Simulation summary

r2SCAN meta-GGA run on Hf4Ti3C3N4 (R3m), Mn substituting for Ti (site 2 of 3), 11.1% Mn finished: unit-cell parameter a = 3.169 Å, c lattice constant = 53.83 Å, doped-site bond distance d_avg, averaged over the 6 nearest neighbours = 2.243 Å, per-atom volume change ΔV/V_0 = 0.509 %
r2SCAN meta-GGA run on CdLi2GeO4 (Pmn2_1), substitutional Bi on the Ge site, 1 in every 4 substituted finished: unit-cell parameter a = 6.748 Å, b-axis length = 5.531 Å, c lattice constant = 5.206 Å, doped-site bond distance d_avg, averaged over the 4 nearest neighbours = 2.102 Å, per-atom volume change ΔV/V_0 = 4.343 %
r2SCAN meta-GGA run on AlNi4Hf2Mg (P-3m1) finished: unit-cell parameter a = 4.115 Å, c lattice constant = 7.962 Å, mass density = 9.146 g cm⁻³, nearest-neighbor distance averaged over all atoms = 2.520 Å, closest atom–atom distance = 2.473 Å
DFT (PBEsol) run on Co2Fe2Mn3 (R3m) finished: unit-cell parameter a = 2.419 Å, c lattice constant = 41.68 Å, mass density = 9.300 g cm⁻³, nearest-neighbor distance averaged over all atoms = 2.397 Å, closest atom–atom distance = 2.377 Å
r2SCAN meta-GGA run on CrVO4-type indium phosphate, substitutional Ga on the In site, 1 in every 8 substituted finished: unit-cell parameter a = 5.317 Å, b-axis length = 7.989 Å, c lattice constant = 6.731 Å, doped-site bond distance d_avg, averaged over the 6 nearest neighbours = 2.022 Å, per-atom volume change ΔV/V_0 = -2.002 %
r2SCAN meta-GGA run on Zn5CdTe6 (P-4m2) finished: unit-cell parameter a = 4.370 Å, c lattice constant = 18.64 Å
r2SCAN meta-GGA run on RhAl6Ge2 (P31m) finished: unit-cell parameter a = 6.716 Å, c lattice constant = 3.775 Å
DFT (PBEsol) run on Al3CoHf2 (P6_3/mmc) finished: unit-cell parameter a = 5.184 Å, c lattice constant = 8.142 Å
DFT (PBEsol) run on TiZrSe2Te2, nanosheet finished: unit-cell parameter a = 3.649 Å, b-axis length = 6.374 Å, out-of-plane distance between the outermost atoms = 3.648 Å
HSE06 hybrid DFT run on Al2InNP2 (Imm2) finished: unit-cell parameter a = 3.763 Å, b-axis length = 11.05 Å, c lattice constant = 5.255 Å, mass density = 3.719 g cm⁻³, nearest-neighbor distance averaged over all atoms = 2.096 Å, mean interatomic distance between indium and its 4 nearest neighbouring atoms = 2.389 Å
r2SCAN meta-GGA run on tetragonal AlPt3 (P4/mbm), substitutional vanadium on the Pt site (site 1 of 3), 1 in every 24 substituted (remark: doubtful: the cell's symmetry or starting geometry may have kept it from a lower structure) finished: unit-cell parameter a = 5.512 Å, c lattice constant = 7.741 Å, doped-site bond distance d_avg, averaged over the 12 nearest neighbours = 2.731 Å, per-atom volume change ΔV/V_0 = -0.306 %
r2SCAN meta-GGA run on chromium gallium carbide MAX phase finished: unit-cell parameter a = 2.847 Å, c lattice constant = 12.41 Å [experiment: a = 2.898, c = 12.651 Å (Cr2AlC type)]